First-principles data

When V$_3$ZrC$_4$ (Pm$\bar{3}$m) is calculated with DFT (PBEsol), the bulk modulus B$_0$ is 285 GPa.
We ran MACE-MPA-0 (machine-learned potential) on Mg$_3$Hg$_3$Se$_5$Te (P3m1) and found that its bulk modulus B$_0$ is 39 GPa.